Computed values

- planar-constrained hexagonal h-AlN with 8.33% of the cations replaced by Ca and 8.33% by Zr, epitaxially strained to the (0001) plane of the wurtzite phase at +3% biaxial strain, single Al$_{40}$Ca$_4$Zr$_4$N$_{48}$ SQS: DFT-LDA (remark: not checked against measurements) lattice parameter a 3.284 Å, lattice constant c 4.351 Å
- zinc blende GaN with Be on 4.17% of the cation sites and Si on 4.17% of the cation sites, stress-free, one quasi-random Ga44Be2Si2N48 cell: r2SCAN meta-GGA (remark: not checked against measurements) lattice parameter a 4.465 Å
- GaN (wurtzite), Ca content 16.7% and Zr content 16.7% of cation sites, (0001)-oriented film at +2% biaxial strain, single Ga$_{32}$Ca$_8$Zr$_8$N$_{48}$ special quasirandom structure: r2SCAN meta-GGA (remark: not checked against measurements) lattice parameter a 3.430 Å, lattice constant c 5.199 Å
- ZnO in the flat-layer P6_3/mmc-type hexagonal structure (planarity imposed), 8.33% of cation sites occupied by Ca, epitaxially strained to the (0001) plane of the wurtzite phase at 0% biaxial strain, single Zn$_{44}$Ca$_4$O$_{48}$ SQS: DFT (PBEsol) (remark: not checked against measurements) lattice parameter a 3.272 Å, lattice constant c 4.943 Å